Simulation summary

According to DFT-LDA, tetragonal Pt5Al in P4/mmm has a formation energy per atom of -0.40 eV atom⁻¹.
According to r²SCAN, Ta2B in R3m has a density of 14.71 g/cc, a mean distance to the closest neighbouring atom of 2.380 angstrom, a cell parameter a of 3.014 angstrom, a unit-cell edge length c of 32.09 angstrom and a mean radius of the first coordination shell around the tantalum site of 2.809 angstrom. As measured, Ta2B (C16, I4/mcm) has a density of 15.18 g/cm³ (X-ray density).
According to HSE, C in Fd-3m has a calculated Eg of 5.30 eV. As measured, C (Fd-3m) has a band gap of 5.5 eV (diamond, 300 K).
At the WC level, orthorhombic InGaSb2P4 in Amm2 shows a formation energy per atom of 0.01 eV atom⁻¹.